Calculated properties

PET-MAD-S 1.6 (machine-learned potential) gives Br substituting for Cl ($\mathrm{Br_{Cl}}$) (4-fold site) in BeRbCl$_{3}$ [C2/m] (1 of 18 replaced) a ΔE$_{sub}$ of 0.50 eV.